compound; symmetry; case; functional; remark; result
La1 Si2; I41/amd, no. 141; chlorine interstitial defect; r2SCAN + defect scattering theory; not checked against measurements; "residual resistivity in the dilute limit (averaged over directions) 21.9 μΩ cm per at.%; residual resistivity in the dilute limit (along a) 19.5 μΩ cm per at.%; residual resistivity in the dilute limit (along c) 26.6 μΩ cm per at.%"
Mo3Al; Pm-3n; off-center O on Al's site; RPBE + defect scattering theory; not checked against measurements; residual resistivity in the dilute limit 30.9 μΩ cm per at.%
Nb; Im-3m, no. 229; hafnium substitutional; PBEsol + defect scattering theory; -; residual resistivity in the dilute limit 0.924 μΩ cm per at.%
Nb1 Si2; P6222, no. 180; substitutional titanium on the silicon site; RPBE + defect scattering theory; not checked against measurements; residual resistivity in the dilute limit (averaged over directions) 42.0 μΩ cm per at.%